* 4H-silicon carbide, carbon–sulfur complex (Cᵢ–S_C), h configuration on the C sublattice, M(q = 0) = 0 μ_B, M(q = -1) = 1 μ_B: r2SCAN + one-dimensional multiphonon theory with HSE06 coupling (remark: it has rearranged away from the named sites; such values missed their lab check badly, and real capture can be far faster) direct nonradiative multiphonon electron capture cross section at T = 300 K, initial charge state 0 2.9e-15 cm²
* GaN(101̄0) (clean surface), surface Ga atom (bonded to 3 N, and to O of the adsorbate; 0.1 Å below the adsorbate-free surface's top heavy atom; one of 2 alike) beside reacted H2O2 (split into HO2 (on Ga) and H (on N)), areal coverage of 1.01 per square nanometer: PBEsol ΔSCF on r2SCAN+rVV10 geometries (remark: its lab check passed, but had no case like this; other products may be lower) E_B(Ga 2p3/2) − E_B(substrate Ga 2p3/2) 0.36 eV
* solid CuCl₂ in C2/m, etch reaction CuCl2(s) + PEt3(g) → CuCl2(PEt3)(g): r2SCAN+rVV10 ΔE_rxn per atom removed (overall reaction) -0.09 eV
* monoclinic hafnium dioxide in P2₁/c, monoclinic, nitrogen–nitrogen complex (N_O–N_O), at O sites with 4 Hf neighbors (average 2.20 Å) and 4 Hf neighbors (average 2.20 Å), spin moment 0 μB in the 0 charge state and 1 μB in the -1 charge state, with the 0 charge state in a metastable structure: DD-r2SCAN (remark: one charge is never the lowest (negative U); a lower electronic state was found; the carrier changes its orbital on the way; from an extrapolated curve; such barriers missed their lab check, and real ones can be far lower) classical electron capture barrier at charge 0 from the configuration coordinate diagram 0.00 eV
* Ge(111), with one H on each top Ge atom, ordered monolayer of the alkyne C6H10 (Ge-H* + R-C≡CH → Ge-CH=CHR*, R = butyl), 3.61 molecules per nm², 1 per cell: optB88-vdW on rev-vdW-DF2 geometries (remark: this kind of calculation missed its lab check; such changes were mostly too negative) change in work function after coating, taken as the vacuum-level step with band bending neglected -0.85 eV
* amorphous In-Ga-O with In:Ga = 2:1, Ga atom (bonded to 5 O at 1.86 to 2.08 Å) (the higher in coupling of 2 such), melt-quench model no. 4, without defects: LAK on r2SCAN geometries (remark: such values missed their lab check; a learned potential made the glass) ⁷¹Ga quadrupole coupling constant (C_Q) -24.3 MHz
* vacuum-separated ZrO₂ (100) slab containing 6 cation planes and constructed from the non-centrosymmetric orthorhombic structure (space group Pca2_1), polarization along c, 1×2 supercell of 51 Å², unpassivated, 2 Sc on Zr sites plus 1 V_O, dopants in the central layers: r2SCAN+rVV10 (remark: not checked against measurements) mean doping-induced bond-vector change in cation layer 1 from the surface, averaged over both faces 0.19 Å, mean doping-induced bond-vector change in cation layer 2 from the surface, averaged over both faces 0.24 Å, mean doping-induced bond-vector change in cation layer 3 from the surface, averaged over both faces 0.27 Å
* BH₂ on B/Ir(211) at an B precoverage of 3.7 atoms/nm², supercell area of 1.09 nm²: rev-vdW-DF2 (remark: this method missed its lab check on clean surfaces; an adsorbed state may be short-lived) reaction energy of formation from gaseous BH₃ and gaseous H₂ -2.13 eV, adsorption energy relative to that on the clean surface (positive = destabilized) 0.32 eV
* a-SiOCN (11 at.% H, Si₄₀O₄₀N₁₈C₁₀H₁₄ supercell), reaction Si-O + CH3OH → Si-OCH3 + H-O of one molecule with one Si-O bond, reaction at the bond whose TS lies lowest of those examined: r2SCAN+rVV10 (remark: barely checked against measurements; the glass is a bond-switching model; probably about 0.2 eV too low, to judge by coupled cluster on molecules) transition-state energy above the molecule's lowest state beside the bond 0.81 eV
* amorphous indium gallium zinc oxide with an atomic ratio of In:Ga:Zn = 3:1:2, O atom (bonded to 2 In and 1 Ga; 2.56 Å from the defect) at an O vacancy holding two H (charge +2; as one H on metal and a hydroxyl; the missing O was bonded to 4 In; nearest metals In at 2.1 Å, In at 2.3 Å, In at 2.3 Å, In at 2.6 Å and Ga at 3.5 Å): r2SCAN meta-GGA (remark: such values missed their lab check; a learned potential made the glass) C_Q(¹⁷O) 5.26 MHz, asymmetry η_Q of the quadrupole coupling tensor 0.47
* zircon (ZrSiO₄), vacancy–aluminum complex (V_O–Al_Si), lowest-energy configuration for each charge state: r2SCAN meta-GGA (remark: not checked against measurements) ε(+/0) − E_v 2.99 eV, pressure coefficient of the (+1/0) transition level relative to the valence band maximum -10 meV/GPa, linear pressure coefficient of E_CBM − ε(+1/0) 38 meV/GPa
* Cr monomer on Pd(100): DFT (PBEsol) shortest distance to an Pd atom at the transition state of the lowest-barrier hop 2.34 Å, Δz from the clean surface's topmost atom, at the saddle point of the hop with the lowest activation energy 1.73 Å, Bader charge at the transition state of the lowest-barrier hop 0.71 e, adatom local spin magnetic moment, magnitude, by Hirshfeld analysis at the saddle of the minimum-barrier hop 3.91 Bohr magnetons
* Si at the Ir/TaN coincidence phase boundary, (111) plane of Ir against the N-terminated (0001) plane of WC-type TaN, 1 solute per 1.02 nm², 16:13 surface unit cell match, twist angle 13.9°, TaN strain 2.7% and 2.7%: r2SCAN meta-GGA (remark: not checked against measurements; an idealized interface, with no sites tried inside the TaN; the fracture surfaces are metastable) free-surface segregation energy, solute on the TaN fracture surface, referenced to a substitutional site in bulk iridium (negative if bound) -1.01 eV
* cubic ScAl in Pm3̄m, cubic, niobium-for-scandium substitution, rich limits from the elemental reference phases or the onset of spontaneous vacancy formation, neglecting secondary compound phases: PBEsol on r2SCAN geometries (remark: not checked against measurements) Nb impurity formation energy in the Sc-rich limit, referenced to bulk Nb 1.11 eV, Nb impurity formation energy in the Al-rich limit, referenced to bulk Nb 0.18 eV
* Hf-O bond breaking by HF(aq) in HfO₂ modeled as a Hf(OH)₃-OHf(OH)₃ cluster, 1 further explicit water, [etchant] = 1 M, path with the metal binding the incoming group first: ωB97M-V/SMD//B3LYP-D4 (remark: this method missed its lab check; includes the metal's uptake of water; the metal may hold too few waters; forms with a further bridge, which can be much lower, were left out) ΔG_PC relative to isolated reactants (T = 25 °C) -37.2 kJ/mol
* reaction Rh(CH2CHCH2)(CO)2* → Rh(CO)2* + CH2CHCH2* on Si-terminated MnP-type RhSi(011) (axes b < a < c) precovered with 3.8 CH2CHCH2 per nm², supercell area of 1.58 nm²: rev-vdW-DF2 (remark: this method missed its lab check on clean surfaces' barriers; the layer has a lower arrangement that the search missed; the saddle has no imaginary mode on a rigid slab; the surface itself rearranges; any barrier to entering the layer is left out) apparent activation energy relative to the gas-phase reactant -1.26 eV
* amorphous Ga-Zn-O with Ga:Zn = 1:2, Ga atom (bonded to 4 O; 3.24 Å from the defect) at interstitial H (charge -1; as H on metal; nearest metals Zn at 1.7 Å, Ga at 1.7 Å, Zn at 2.7 Å, Zn at 3.0 Å and Zn at 3.1 Å): r2SCAN meta-GGA (remark: such values missed their lab check; a learned potential made the glass; usually not the lowest form at this charge) ⁷¹Ga quadrupole coupling constant (C_Q) 16.7 MHz, asymmetry η_Q of the quadrupole coupling tensor 0.81
* H substituting for one Al atom in the outermost atomic layer of Al-terminated Al₃Ti(110), H sitting off-center within the vacancy, E_f of the vacancy included: r2SCAN+rVV10 on rescaled rev-vdW-DF2 geometries (remark: the same calculation in rev-vdW-DF2 missed its lab check on pure metals) E_sub(H_Al), references ½ H₂ gas and solid Al 0.93 eV, E_seg (vs. equivalent site 5.4 Å deep, negative when this site is preferred) -1.39 eV
* tetragonal diplatinum silicide (Pt₂Si) in I4/mmm, tetragonal, unsupported nanowire of diameter 0.77 nm with its axis along [001], made, 18 atoms/cell, cell formula Pt₁₂Si₆: PBEsol on rescaled r2SCAN geometries (remark: not checked against measurements; run without spin, though it may be magnetic) excess energy with respect to bulk at 0 K 1.032 eV/atom, excess energy per unit nominal surface area at 0 K 2.08 J/m^2
* protonolysis reaction AlH(CH₃)₂ + (CH₃)₃CNH₂ → Al((CH₃)₃CNH)(CH₃)₂ + H₂ in the gas phase: PBE0-D3(BJ)//ωB97X-D3(BJ) ΔH_r(T = 298 K) -80.4 kJ/mol
* V_Ge center in the near-interface region of SiO₂-on-Si₀.₇₅Ge₀.₂₅(110) with Si₀.₇₅Ge₀.₂₅ strained in plane to Si, distance into Si₀.₇₅Ge₀.₂₅ from interface 1: 8.7 Å, first coordination shell of 2 Ge and 2 Si: HSE06 hybrid DFT (remark: one site in one model; this method missed its lab check) defect level (-1/-2) above E_V of a-SiO₂ 4.67 eV, E_C − E_t (-1/-2, a-SiO₂) 2.81 eV
* amorphous indium gallium zinc oxide with an atomic ratio of In:Ga:Zn = 2:3:1, O atom (neighbours Ga at 1.92 Å (which has 4 O), Ga at 1.97 Å (5 O), Ga at 1.98 Å (4 O), In at 2.43 Å (6 O)), melt-quench model no. 6, without defects: HSE06 ΔSCF on r2SCAN geometries (remark: not checked against measurements; a learned potential made the glass) ΔBE(O 1s) relative to the O mean in the defect-free film 0.54 eV
* amorphous indium gallium zinc oxide with an atomic ratio of In:Ga:Zn = 5:1:6, In atom (bonded to 6 O; 2.59 Å from the defect) at interstitial H (charge -1; as a hydroxyl; nearest metals In at 2.6 Å, In at 2.6 Å, In at 2.6 Å, Ga at 2.7 Å and Zn at 2.9 Å): LAK on r2SCAN geometries (remark: such values missed their lab check, which had only other elements; a learned potential made the glass; it may ionize in a larger cell; metals trap two of the electrons, and in HSE06 such forms are almost never as stable as charge +1; includes a lasting rearrangement of the glass) ¹¹⁵In quadrupolar coupling constant C_Q 126 MHz
* Ga dangling bond (backed by three N) with added SH near the interface of HfO2 on GaN(0001), distance from interface 1 0.7 Å, within GaN, (0001) Ga-face in contact with HfO₂: HSE06 hybrid DFT (remark: one site in one model; a metastable level; a lower structure may be missing; the passivant also bonds to other atoms; its depth differs with its charge; this method missed its lab check) +2/+1 CTL relative to the GaN VBM 1.62 eV, +1/0 CTL relative to the GaN VBM 0.37 eV